Computed values

formula  space group  system  method  remark  formation energy from the elements [eV per atom]
Ba3As2Sb  P-62m, no. 189  -  rMS-RPBEl  -  -1.1
AgCu2BiSe4  I-42m, no. 121  -  DFT-HSE06  -  -0.2
MnCr2PbSe6  R3  -  DFT-r2SCAN  -  -0.6
NiPd2CuSn4  C2/m  -  AM05  doubtful: it includes the strain energy of another functional's geometry  -0.3
Cs4Au2AsP  Amm2, no. 38  -  DFT-HSE06  -  -0.5
WNi2Zn3  P4/mmm, no. 123  -  DFT-HSE06  doubtful: it includes the strain energy of another functional's geometry  0.0
Sc5HfAg4  P4/mmm  -  DFT-HSE06  -  -0.2
PtZrSnSe6  P-31c, no. 163  -  rev-vdW-DF2  -  -0.6
Ti5Cu3Co2  P3m1, no. 156  -  PET-OMat-S (machine-learned potential)  -  0.1
SrAuGa  Pnma, no. 62  -  DFT-r2SCAN  -  -0.7
TaPd2  Immm  -  PET-OMat-S (machine-learned potential)  -  -0.5
CdSnSi2O7  C2, no. 5  -  DFT-HSE06  doubtful: it includes the strain energy of another functional's geometry  -2.3
TiMoPd4  C2/m, no. 12  -  AM05  doubtful: it includes the strain energy of another functional's geometry  -0.4
Zn3Al2S5Se  R3  -  DFT (LDA)  doubtful: it includes the strain energy of another functional's geometry  -0.9
Ta2IrGe2  P4/mbm, no. 127  -  DFT-PBEsol  -  -0.2
KNbSe2  P63/mmc, no. 194  -  DFT-HSE06  -  -1.1
Sr3TiGeO7  I4mm, no. 107  -  r2SCAN+rVV10  -  -3.1
CrZr2NbN4  I-4m2, no. 119  in the ferromagnetic phase  RPA@PBEsol  doubtful: it includes the strain energy of another functional's geometry  -1.3
AgCO3  R-3c, no. 167  -  MACE-MPA-0 (machine-learned potential)  -  -1.0
Eu2YAl6Ge6  P-31m, no. 162  -  DFT-PBEsol  -  -0.5
CaLaIrAu  Amm2, no. 38  -  DFT-r2SCAN  doubtful: it includes the strain energy of another functional's geometry  -0.7
NbW2Co4  I4mm, no. 107  -  PET-OMat-S (machine-learned potential)  -  0.2
Pt12CoNi2  I4/m, no. 87  -  BEEF-vdW  doubtful: it includes the strain energy of another functional's geometry  0.0
HfZr3Ti3Ga  P3m1, no. 156  -  DFT-PBEsol  -  -0.1
MnFeNi4  Pmmm  -  DFT-PBEsol  -  0.0
Pb4Zn3Te7  R3m, no. 160  -  DFT-r2SCAN  doubtful: it includes the strain energy of another functional's geometry  -0.3
In3Al2N2P3  R3m, no. 160  -  DFT-PBEsol  -  -0.2
Cs2Sr2STe2  C2/m, no. 12  -  WC  doubtful: it includes the strain energy of another functional's geometry  -1.6
Zr2GeSbTe2  P-4m2  -  HSE06+D3(BJ)  doubtful: it includes the strain energy of another functional's geometry  -1.0
TiS2Br2  C2/m, no. 12  -  rev-vdW-DF2  -  -1.2
Ru7GeSi6  P4/mmm, no. 123  -  MACE-MPA-0 (machine-learned potential)  -  -0.6
Ge2TeSe  P4/mmm, no. 123  -  SCAN+rVV10  -  -0.1